First-principles data

| Crystal | Space group | Functional | Result | measured |
|---|---|---|---|---|
| WO<sub>3</sub> | P2<sub>1</sub>/c, #14 | r²SCAN | density 7.13 g cm⁻³; cohesive energy E<sub>c</sub> 6.43 eV/atom | WO3 (triclinic, P-1): density = 7.16 g/cm³, cohesive energy = 6.3084 eV per atom (0 K) |
| K<sub>2</sub>PtAs<sub>2</sub> | Cmcm, #63 | r2SCAN+rVV10 | density 5.15 g cm⁻³; cohesive energy E<sub>c</sub> 3.41 eV/atom | - |
| ordered SrBiI<sub>0.5</sub>Br<sub>0.5</sub> | P4/nmm, #129 | rev-vdW-DF2 | density 6.58 g cm⁻³; energy relative to competing phases 5 meV per atom; density of states at the Fermi level 0.17 per eV per atom | - |
| Bi2MgTe4 | R-3m | optB86b-vdW | density 6.97 g cm⁻³; energy relative to competing phases 4 meV per atom | - |